First-principles data

SnCd$_{2}$F$_{6}$(100) in I4/mmm, no. 139, slab thickness = 4.0 Å
functional: DFT-PBE
E$_{vac}$ − E$_{CBM}$: 4.19 eV

ferroelectric orthorhombic HfO$_{2}$, neutral oxygen vacancy (VO) (4-fold site), 24-site supercell, μ_O at the O-rich limit
functional: DFT-PBE
remark: doubtful: it includes the strain energy of another functional's geometry
defect formation energy: 6.18 eV

HfTiO$_{4}$(001) in P2/c, no. 13, slab thickness = 5.1 Å
functional: r²SCAN+D3(BJ)-ATM
E$_{vac}$ − E$_{CBM}$: 3.84 eV

SnO in Pmn2$_{1}$, no. 31, 2D form, 3L
functional: DFT (LDA)
E$_{vac}$ − E$_{CBM}$: 3.59 eV
measured: SnO (P4/nmm): electron affinity = 3.8 eV (printed film about 4 nm thick, UPS)

LaPd2Ge2 in I4/mmm, (100) surface, 6.5 Å film
functional: DFT-PBEsol
surface energy σ: 1.38 J/m²

Ge3Si7 in Cm, neutral Si vacancy (site 2 of 7), 30-atom cell
functional: WC
calculated E$_{LUMO}$ − E$_{HOMO}$: 0.000 eV

In4TeSeS2 in #6, two-dimensional (2D) nanosheet, layer number N = 1
functional: r²SCAN+D3(BJ)
remark: doubtful
E$_{vac}$ − E$_{VBM}$: 5.86 eV

Heusler VMn$_{2}$Al(110), slab thickness = 8.1 Å
functional: DFT-PBE
remark: doubtful: it includes the strain energy of another functional's geometry
surface energy σ: 2.43 J/m²

B3 ZnO(110), slab thickness = 9.8 Å
functional: HSE06@PBE
calculated lowest direct bandgap: 2.699 eV
measured: bulk ZnO (zinc blende, F-43m): band gap = 3.27 eV

ScCu$_{2}$AlO$_{4}$ in P-3m1, no. 164, neutral oxygen vacancy (VO) (next to 1 Cu and 3 Sc), 32-atom supercell
functional: DFT-r2SCAN
mean outward relaxation of the nearest neighbours around the defect: -0.107 Å
maximum change in position of a host atom: 0.314 Å

CdSeO$_{3}$ in Pnma, no. 62
functional: PBE+D3
remark: doubtful: it includes the strain energy of another functional's geometry
ΔE$_{f}$: -1.06 eV per atom
measured: CdSeO3 (phase not stated): formation enthalpy = -137.5 kcal/mol (298 K)

Mg2SnO4 in Pbam, (100) surface, 10.4 Å film
functional: DFT-PBE
surface energy σ: 1.49 J/m²

ZrMo$_{2}$ in I4$_{1}$/amd, no. 141, neutral zirconium on the molybdenum site (ZrMo), in-plane strain: -0.8% biaxial, plane: (001), cell size: 24 atoms, μ_Zr at the Zr-rich limit
functional: DFT-r2SCAN
remark: doubtful: it includes the strain energy of another functional's geometry
defect formation energy: 0.83 eV

InAlP$_{2}$ in R3m, no. 160, tellurium dopant on a phosphorus site (TeP) (site 5 of 8), x_Te = 3.12%
functional: DFT-PBE
a: 4.072 Å
c-axis lattice parameter: 79.66 Å
average bond length at the dopant site (4 nearest neighbors): 2.709 Å
atomic volume change ΔΩ/Ω$_{0}$: 1.227 %

GaInO$_{3}$ in R-3, no. 148
functional: DFT-PBEsol
bulk modulus: 189 GPa

Zr$_{3}$TiGaAl$_{3}$ in Pm, no. 6
functional: DFT-r2SCAN
cell volume per atom: 18.3 Å^3/atom

Fe2CoPd in Cmcm
functional: optB88-vdW
calculated band gap: 0.00 eV

full-Heusler CrCo$_{2}$Si, niobium dopant on a chromium site (NbCr), site fraction 1/8
functional: DFT-r2SCAN
substitution energy: -0.45 eV

HfGeO$_{4}$(001) in I4$_{1}$/a, no. 88, slab thickness = 5.2 Å
functional: SevenNet-0 (machine-learned potential)
surface energy σ: 0.87 J/m²

HfZrO$_{4}$ in I4$_{1}$/a, no. 88, yttrium dopant on a zirconium site (YZr), site fraction 1/4
functional: DFT-PBE
total magnetic moment per cell: 0.992 Bohr magnetons
largest local magnetic moment (spin contribution): 0.129 Bohr magnetons

LaOI in P4/nmm, no. 129, 2D form, 2L
functional: r²SCAN+D3(BJ)
E$_{vac}$ − E$_{CBM}$: 2.96 eV

InGaAsP(11-20) in P3m1, no. 156, slab thickness = 4.1 Å
functional: DFT-PBEsol
remark: doubtful: it includes the strain energy of another functional's geometry
surface energy σ: 0.55 J/m²

InGaAlAs$_{3}$ in P3m1, no. 156
functional: DFT-PBEsol
G$_{H}$: 34.34 GPa
Young's modulus E in the Hill approximation: 87.47 GPa
stiffness matrix element C11: 115.9 GPa
stiffness matrix element C12: 41.53 GPa
stiffness matrix element C13: 34.36 GPa

CrB-type CaSi in Cmcm, (001) surface, 9.7 Å film
functional: r²SCAN+D3(BJ)
work function φ: 3.48 eV

MgCuAl2 in Cmcm, (001) surface, 7.1 Å film
functional: DFT-r2SCAN
work function φ: 4.08 eV

Si$_{4}$GeC$_{3}$ in P-43m, no. 215
functional: DFT-r2SCAN
remark: doubtful
electronic density of states near the Fermi level (within about 0.4 eV): 0.080 states/eV per atom

Hg$_{2}$TeS in P-4m2, no. 115
functional: DFT-PBEsol
bulk modulus: 49 GPa

FeSi-type RuSi(001), slab thickness = 7.0 Å
functional: DFT-PBEsol
work function φ: 4.80 eV

NbWS$_{4}$ in Pm, no. 6
functional: PBE+D3(BJ)
cell volume per atom: 17.8 Å^3/atom

cubic InN, silicon dopant on a nitrogen site (SiN), site fraction 1/16
functional: PET-MAD-S 1.6+D3(BJ) (machine-learned potential)
substitution energy: 3.46 eV

Zr$_{2}$S$_{2}$SeTe in Pm, no. 6
functional: DFT (LDA)
remark: doubtful
electronic density of states near the Fermi level (within about 0.2 eV): 0.145 states/eV per atom

MoSeTe in P6$_{3}$mc, no. 186
functional: PBE+D3(BJ)
calculated band gap: 0.55 eV